Simulation summary

formula  symmetry  system  theory  remark  result
amorphous Ga2O3  -  O atom (of a hydroxyl; neighbours Ga at 1.87 Å (which has 4 O), Ga at 1.96 Å (5 O); H at 0.986 Å; 0.99 Å from the defect) at interstitial H (charge -1; as a hydroxyl; nearest metals Ga at 2.5 Å, Ga at 2.5 Å, Ga at 2.7 Å, Ga at 2.9 Å and Ga at 3.1 Å)  r2SCAN ΔSCF  a learned potential made the glass; metals trap two of the electrons; without the cell's charged background, about 0.2 eV higher per unit of positive charge  core-electron binding energy shift ΔCEBE of O 1s from the O mean in the defect-free film 1.47 eV
amorphous Ga-Zn oxide (Ga:Zn = 1:2)  -  O atom (neighbours Ga at 1.83 Å (which has 4 O), Ga at 1.99 Å (5 O), Zn at 2.05 Å (4 O), Zn at 2.43 Å (5 O)), defect-free, quenched sample 6  r2SCAN ΔSCF  not checked against measurements; a learned potential made the glass  core-electron binding energy shift ΔCEBE of O 1s from the O mean in the defect-free film -0.18 eV
monoclinic HfO2  -  substitutional Tc impurity at the Hf site, charge +3, atom: O with 1 Tc at 1.80 Å and 2 Hf at 2.27 to 2.32 Å, 1.8 Å from the defect  r2SCAN ΔSCF  such values missed their lab check; less sure, as charge may have moved towards the hole  O 1s core-level shift relative to the same site in the perfect crystal 1.84 eV; O 1s BE shift referenced to the mean over O sites in the pristine host 1.59 eV; final-state contribution to the O 1s core-level shift relative to the same site in the perfect crystal -1.10 eV
4H-SiC  -  complex formed by a substitutional N impurity at the C site and a substitutional O impurity at the C site, 4H polytype, charge -1, on the C site with 4 Si at 1.89 Å and the C site with 4 Si at 1.88 to 1.90 Å, atom: O with 2 Si at 1.64 to 1.66 Å, part of the defect  PBEsol ΔSCF on r2SCAN geometries  such values missed their lab check  O 1s binding energy minus that of oxygen substituting for carbon in charge state +2 -3.47 eV
amorphous In-Ga-Zn oxide (In:Ga:Zn = 2:1:3)  -  O atom (neighbours Zn at 1.95 Å (which has 4 O), Zn at 1.98 Å (4 O), Zn at 1.98 Å (4 O), Zn at 2.04 Å (4 O)), defect-free, quenched sample 4  HSE06 ΔSCF on r2SCAN geometries  not checked against measurements; a learned potential made the glass  core-electron binding energy shift ΔCEBE of O 1s from the O mean in the defect-free film 0.15 eV
amorphous Ga-Zn mixed oxide with a molar Ga-to-Zn ratio of 1:5  -  O atom (neighbours Zn at 1.92 Å (which has 4 O), Ga at 1.96 Å (5 O), Zn at 2.05 Å (4 O), Zn at 2.11 Å (4 O)), defect-free, quenched sample 6  LAK ΔSCF on r2SCAN geometries  not checked against measurements; a learned potential made the glass  core-electron binding energy shift ΔCEBE of O 1s from the O mean in the defect-free film 0.08 eV
orthorhombic Hf0.5Zr0.5O2(100) film on an amorphous SiO2 substrate  -  O atom (bonded to 2 Hf at 2.12 to 2.20 Å and 2 Zr at 2.15 to 2.21 Å; 2.4 Å from the defect's centre; 5.2 Å into the orthorhombic Hf0.5Zr0.5O2 from the interface) at an O vacancy (charge -2; 5.9 Å into the orthorhombic Hf0.5Zr0.5O2 from the interface) in a stack  HSE06 ΔSCF  atoms' shifts narrowly missed their lab check; one small model of the interface; the alloy is an ordered stand-in  O 1s core-level shift relative to the same atom in the defect-free structure -0.28 eV
pristine molybdenum (110) substrate  -  O atom (bonded to C, and to 3 Mo of the surface) of intact adsorbed Ru(acac)3, coverage 0.65 per nm²  PBEsol ΔSCF on r2SCAN+rVV10 geometries  not checked against measurements; partly dissociated, with a bond stretched by over 18%; at best metastable, as a reacted form is lower  O 1s BE shift from O with 2 bonded H neighbors in H2O vapor (WF of the adsorbate-free surface added) -2.88 eV
H-terminated Si(100)-(2×1) (one H per dimer atom)  -  O atom (in C6H14O3V; bonded to C and V; one of 2 alike) of the adsorbed product of the step Si-H* + VO(OiPr)3 → Si-VO(OiPr)2* + iPrOH, coverage 0.85 per nm²  PBEsol ΔSCF on r2SCAN+rVV10 geometries  not checked against measurements; the product may have lower forms; less sure, as electrons probably drifted into a level that the hole pulls down  core-level O 1s binding-energy shift (relative to O bonded to C and V in gaseous VO(OiPr)3) -0.63 eV
amorphous In-Ga-Zn oxide (In:Ga:Zn = 10:1:1)  -  O atom (of a hydroxyl; neighbours Zn at 2.00 Å (which has 5 O), In at 2.26 Å (6 O), In at 2.33 Å (6 O); H at 0.979 Å; 0.98 Å from the defect) at an O vacancy holding two H (charge +2; as one H on metal and a hydroxyl; the missing O was bonded to 3 In and 1 Ga; nearest metals Ga at 1.8 Å, In at 2.2 Å, In at 2.5 Å, In at 2.8 Å and In at 3.6 Å)  LAK ΔSCF on r2SCAN geometries  a learned potential made the glass; includes a lasting rearrangement of the glass; without the cell's charged background, about 0.2 eV higher per unit of positive charge  core-electron binding energy shift ΔCEBE of O 1s from the O mean in the defect-free film 1.64 eV
Al2O3 film on (0001)-oriented 4H-SiC  -  O atom (bonded to 4 Al at 1.85 to 2.27 Å; 2.4 Å from the defect's centre; 2.2 Å into the amorphous Al2O3 from the interface at the C face (000-1) of 4H-SiC) at an O vacancy (charge +2; 2.1 Å into the amorphous Al2O3 from the interface at the C face (000-1) of 4H-SiC) in a stack  r2SCAN ΔSCF on HSE06 geometries  atoms' shifts narrowly missed their lab check; one small model of the interface; includes a wider rearrangement of the stack  O 1s binding energy shift relative to the average inside the defect-free amorphous Al2O3 1.02 eV
zinc-blende GaAs  F-43m  O on As's site next to Zn on Ga's site, charge 0, atom: O with 3 Ga at 2.02 Å, part of the defect  HSE06 ΔSCF on r2SCAN geometries  such values missed their lab check; one k-point can split like atoms by about 0.3 eV  O 1s binding energy minus that of oxygen substituting for arsenic in charge state +1 -0.18 eV
amorphous SiO2 on amorphous InGaZnO4  -  O atom (bonded to 2 Si at 1.63 to 1.66 Å with an angle of 131°; 1.5 Å from the defect's centre; 5.4 Å into the amorphous SiO2 from the interface) at interstitial H (charge +1; 4.1 Å into the amorphous SiO2 from the interface) in a stack  PBEsol ΔSCF on HSE06 geometries  atoms' shifts narrowly missed their lab check; one small model of the interface; includes this model's interface dipole  O 1s binding energy shift relative to the average inside the defect-free amorphous InGaZnO4 2.96 eV; O 1s core-level shift in the initial-state approximation, relative to the average for atoms inside the amorphous InGaZnO4 in the absence of the defect 1.16 eV; total minus initial-state O 1s BE shift, both measured from the mean line inside the amorphous InGaZnO4 with the defect absent 1.80 eV
SiO2 on (001)-oriented Si  -  O atom (bonded to 2 Si at 1.64 to 1.66 Å with an angle of 154°; 2.2 Å from the defect's centre; 0.5 Å into the amorphous SiO2 from the interface) at a regular Si-Si bond with added F (charge -1; 0.3 Å into the amorphous SiO2 from the interface) in a stack  HSE06 ΔSCF  atoms' shifts narrowly missed their lab check; one small model of the interface; the passivant doesn't stay bonded at the defect  O 1s core-level shift relative to the same atom in the defect-free structure -0.50 eV
amorphous In-Ga mixed oxide with a molar In-to-Ga ratio of 1:5  -  O atom (neighbours Ga at 1.87 Å (which has 5 O), In at 2.04 Å (4 O), In at 2.07 Å (6 O); 2.73 Å from the defect) at interstitial H (charge -1; as H on metal; nearest metals Ga at 1.6 Å, In at 2.0 Å, In at 3.3 Å, Ga at 3.4 Å and Ga at 3.5 Å)  LAK ΔSCF on r2SCAN geometries  not checked against measurements; a learned potential made the glass; usually not the lowest form at this charge; without the cell's charged background, about 0.2 eV higher per unit of positive charge  core-electron binding energy shift ΔCEBE of O 1s from the O mean in the defect-free film -0.28 eV
amorphous In-Ga-Zn oxide (In:Ga:Zn = 1:4:1)  -  O atom (neighbours Ga at 1.86 Å (which has 5 O), Zn at 1.96 Å (4 O), Ga at 1.98 Å (5 O), Ga at 2.22 Å (4 O); 2.44 Å from the defect) at interstitial H (charge -1; as H on metal; nearest metals Ga at 1.6 Å, Zn at 2.4 Å, Ga at 2.8 Å, Zn at 2.9 Å and Ga at 3.0 Å)  HSE06 ΔSCF on r2SCAN geometries  not checked against measurements; a learned potential made the glass; usually not the lowest form at this charge; without the cell's charged background, about 0.2 eV higher per unit of positive charge  core-electron binding energy shift ΔCEBE of O 1s from the O mean in the defect-free film 0.02 eV
amorphous phase of In-Ga-Zn-O with 1:2:1 cation stoichiometry  -  O atom (neighbours Ga at 1.86 Å (which has 4 O), Zn at 2.08 Å (4 O), In at 2.15 Å (6 O), In at 2.42 Å (6 O); 2.62 Å from the defect) at an O vacancy holding one H (charge +1; as H on metal; the missing O was bonded to 1 In and 2 Ga; nearest metals Ga at 1.8 Å, In at 2.3 Å, Zn at 2.8 Å, Zn at 2.8 Å and Zn at 3.1 Å)  HSE06 ΔSCF on r2SCAN geometries  not checked against measurements; a learned potential made the glass; without the cell's charged background, about 0.2 eV higher per unit of positive charge  core-electron binding energy shift ΔCEBE of O 1s from the O mean in the defect-free film -0.04 eV
ZrHfO4  #7  complex formed by a substitutional F impurity at the O site and a substitutional La impurity at the Hf site, polar orthorhombic phase, Hf and Zr in alternate (001) planes, charge 0, on the O site with 2 Hf at 2.04 to 2.13 Å and 1 Zr at 2.17 Å, atom: O with 1 Zr at 2.03 Å, 1 Hf at 2.06 Å and 1 La at 2.21 Å, 2.2 Å from the defect  r2SCAN ΔSCF  such values missed their lab check  O 1s core-level shift relative to the same site in the perfect crystal -0.24 eV; O 1s BE shift referenced to the mean over O sites in the pristine host -0.46 eV; O 1s BE shift due to initial-state effects, relative to the same lattice site in the pristine bulk -0.27 eV; final-state contribution to the O 1s core-level shift relative to the same site in the perfect crystal 0.03 eV
HfO2 (amorphous) on WS2 (monolayer)  -  O atom (bonded to 2 Hf at 1.93 to 1.96 Å with an angle of 139°; 3.7 Å from the defect's centre; 6.6 Å into the amorphous HfO2 from the other interface) at an O vacancy (charge 0; 6.2 Å into the amorphous HfO2 from the interface) in a stack  PBEsol ΔSCF on HSE06+D3(BJ) geometries  atoms' shifts narrowly missed their lab check; one small model of the interface  O 1s core-level shift relative to the same atom in the defect-free structure -0.08 eV; initial-state part of the defect-induced O 1s BE shift (same atom, with vs. without the defect) -0.07 eV; O 1s chemical shift due to final-state effects, relative to the same atom in the defect-free system -0.01 eV
gaseous sulfur dioxide (SO2)  -  O atom (bonded to S; one of 2 alike), isolated molecule  all-electron r2SCAN ΔSCF on r2SCAN+rVV10 geometries  -  O 1s BE shift from O with 2 bonded H neighbors in H2O vapor -0.11 eV
metal-insulator-metal stack (amorphous HfO2, TiN(111) electrodes, O excess of 5.2 atoms/nm²)  -  O atom (bonded to 1 Hf at 2.09 Å and 3 Ti at 2.12 to 2.19 Å; 1.3 Å outside the electrode's outer plane) in a stack  r2SCAN ΔSCF  atoms' shifts narrowly missed their lab check; one small model of the interface; the stack has a lower, rebuilt form; the shift's zero is unsure by a few tenths of an eV  O 1s peak shift toward higher binding energy from the average position in a-HfO2 at 3 to 5.5 Å from the metal surface -0.51 eV
HfO2/SiO2 on Si0.75Ge0.25(001) strained to Si  -  O atom (bonded to 2 Si at 1.62 to 1.64 Å with an angle of 132°; 4.2 Å from the defect's centre; 0.9 Å into the amorphous SiO2 from the Si0.75Ge0.25/SiO2 interface at the channel's upper face) at a Si vacancy with added 2 H (charge 0; 2.5 Å into the Si0.75Ge0.25 from the Si0.75Ge0.25/SiO2 interface at the channel's upper face) in a stack  PBEsol ΔSCF on HSE06 geometries  atoms' shifts narrowly missed their lab check; one small model of the interface; the alloy is an ordered stand-in  O 1s core-level shift relative to the same atom in the defect-free structure -0.02 eV; initial-state part of the defect-induced O 1s BE shift (same atom, with vs. without the defect) -0.01 eV; O 1s chemical shift due to final-state effects, relative to the same atom in the defect-free system -0.01 eV
OH-terminated bixbyite In2O3(111) with a bridging OH density of 3.4 nm⁻²  -  O atom (in C2H6InO3; bonded to 2 O) of the adsorbed product of the step O-InMe2* + O3 → O-InMe(CH2-OOOH)* (earlier: InMe3 binds at O-H and loses Me as CH4), coverage 0.56 per nm²  PBEsol ΔSCF on r2SCAN+rVV10 geometries  not checked against measurements; the product may have lower forms; less sure, as electrons probably drifted into a level that the hole pulls down  O 1s core-level shift relative to O bonded to 2 O in gas-phase O3 -8.19 eV
non-crystalline Al2O3 layer over a non-crystalline In3GaZn2O8 underlayer  -  O atom (bonded to 1 Ga at 1.84 Å, 1 Zn at 1.96 Å and 1 In at 2.05 Å; 1.5 Å from the defect's centre; 5.9 Å into the amorphous In3GaZn2O8 from the interface) at an O vacancy (charge 0; 6.8 Å into the amorphous In3GaZn2O8 from the interface) in a stack  r2SCAN ΔSCF on HSE06 geometries  atoms' shifts narrowly missed their lab check; one small model of the interface; includes a wider rearrangement of the stack; atoms move off their sites  O 1s core-level shift relative to the same atom in the defect-free structure -0.53 eV
amorphous In-Zn oxide (In:Zn = 2:1)  -  O atom (neighbours Zn at 1.95 Å (which has 4 O), Zn at 1.99 Å (4 O), In at 2.14 Å (5 O), In at 2.52 Å (6 O); 3.9 Å from the defect) at an O vacancy (charge +2; the missing O was bonded to 4 In; nearest metals In at 2.3 Å, In at 2.4 Å, In at 2.5 Å, In at 2.8 Å and Zn at 3.4 Å)  r2SCAN ΔSCF  not checked against measurements; a learned potential made the glass; without the cell's charged background, about 0.2 eV higher per unit of positive charge  core-electron binding energy shift ΔCEBE of O 1s from the O mean in the defect-free film 0.16 eV
amorphous In-Zn mixed oxide with a molar In-to-Zn ratio of 1:5  -  O atom (neighbours Zn at 1.94 Å (which has 3 O), Zn at 1.97 Å (4 O), Zn at 2.04 Å (4 O), In at 2.14 Å (5 O); 2.63 Å from the defect) at interstitial H (charge -1; as H on metal; nearest metals Zn at 1.6 Å, Zn at 1.6 Å, Zn at 2.6 Å, Zn at 2.7 Å and Zn at 2.9 Å)  r2SCAN ΔSCF  not checked against measurements; a learned potential made the glass; the structure isn't a minimum in HSE06; usually not the lowest form at this charge; includes a lasting rearrangement of the glass; without the cell's charged background, about 0.2 eV higher per unit of positive charge  core-electron binding energy shift ΔCEBE of O 1s from the O mean in the defect-free film -0.03 eV
amorphous Al2O3 between TiN(001) electrodes with 5.2 more O per nm²  -  O atom (bonded to 3 Al at 1.73 to 1.90 Å; 2.8 Å from the defect's centre; 3.5 Å into the amorphous Al2O3 from the electrode's outer plane) at interstitial O (1.7 Å into the amorphous Al2O3 from the electrode's outer plane) in a stack  LAK ΔSCF on r2SCAN geometries  atoms' shifts narrowly missed their lab check; one small model of the interface; the stack has a lower, rebuilt form; includes a wider rearrangement of the stack; atoms move off their sites; the shift's zero is unsure by a few tenths of an eV  O 1s binding energy shift with respect to the average in defect-free amorphous Al2O3 at 3–5.5 Å from the metal -0.25 eV
amorphous In-Ga-Zn oxide (In:Ga:Zn = 1:1:2)  -  O atom (of those within 4 Å) whose 1s level changes most at an O vacancy (charge 0)  HSE06 ΔSCF on r2SCAN geometries  not checked against measurements; a learned potential made the glass; some sites may ionize in a larger cell; some sites aren't minima in HSE06; some sites include a lasting rearrangement of the glass  O 1s BE shift vs. the defect-free film's O mean (average of 32 sites) -0.08 eV; O 1s core-level binding energy shift relative to the O average in the defect-free film (minimum over 32 sites) -1.23 eV; shift in O 1s core-electron binding energy (ΔCEBE) from the O average of the film without defects, maximum of 32 sites 0.81 eV; O 1s binding energy shift scatter (1σ, 32 sites) 0.48 eV; O 1s XPS binding energy shift from the oxygen average of the defect-free film, mean of the 4 sites coordinated to 2 Ga and 1 Zn 0.21 eV; O 1s XPS binding energy shift from the oxygen average of the defect-free film, mean of the 3 sites coordinated to 1 Ga and 3 Zn 0.35 eV
amorphous HfO2 on amorphous SiO2  -  O atom (bonded to 1 H at 0.96 Å and 3 Hf at 2.21 to 2.62 Å; bonded to the added H; 1.7 Å into the amorphous HfO2 from the interface) at an O vacancy with added H (charge +3; 0.9 Å into the amorphous HfO2 from the interface) in a stack  HSE06 ΔSCF  atoms' shifts narrowly missed their lab check; one small model of the interface; includes a wider rearrangement of the stack; atoms move off their sites; the passivant doesn't stay bonded at the defect  O 1s core-level shift relative to the same atom in the defect-free structure 1.88 eV
non-crystalline HfO2 layer over a non-crystalline InGaZnO4 underlayer  -  O atom (bonded to 1 Zn at 1.95 Å and 2 In at 2.01 to 2.06 Å; 5.6 Å from the defect's centre; 4.5 Å into the amorphous InGaZnO4 from the other interface) at an O vacancy (charge 0; 6.3 Å into the amorphous InGaZnO4 from the interface) in a stack  PBEsol ΔSCF on HSE06 geometries  atoms' shifts narrowly missed their lab check; one small model of the interface; includes a wider rearrangement of the stack  O 1s core-level shift relative to the same atom in the defect-free structure -0.07 eV; initial-state part of the defect-induced O 1s BE shift (same atom, with vs. without the defect) -0.15 eV; O 1s chemical shift due to final-state effects, relative to the same atom in the defect-free system 0.08 eV
film of Hf0.5Zr0.5O2 on SiO2-covered Si(001)  -  O atom (bonded to 1 Si at 1.65 Å, 1 Hf at 2.12 Å and 1 Zr at 2.43 Å; 4.7 Å from the defect's centre; 0.8 Å into the amorphous SiO2 from the SiO2/Hf0.5Zr0.5O2 interface nearest the channel's lower face) at interstitial H (charge +1; 1.2 Å into the amorphous SiO2 from the SiO2/Hf0.5Zr0.5O2 interface nearest the channel's lower face) in a stack  PBEsol ΔSCF on HSE06 geometries  atoms' shifts narrowly missed their lab check; one small model of the interface; a final state kept from drawing electrons into an empty level  O 1s core-level shift relative to the same atom in the defect-free structure 0.19 eV; initial-state part of the defect-induced O 1s BE shift (same atom, with vs. without the defect) 0.17 eV; O 1s chemical shift due to final-state effects, relative to the same atom in the defect-free system 0.02 eV
amorphous In-Ga-Zn oxide (In:Ga:Zn = 2:1:2)  -  O atom (of those within 4 Å) whose 1s level changes most at an O vacancy holding one H (charge -1; with two electrons trapped on metals)  r2SCAN ΔSCF  not checked against measurements; a learned potential made the glass; without the cell's charged background, about 0.2 eV higher per unit of positive charge; most sites may ionize in a larger cell; some sites aren't minima in HSE06; some sites include a lasting rearrangement of the glass; most sites are probably less stable than at charge +1  O 1s XPS binding energy shift from the oxygen average of the defect-free film, mean of the 3 sites coordinated to 1 In and 3 Zn -0.53 eV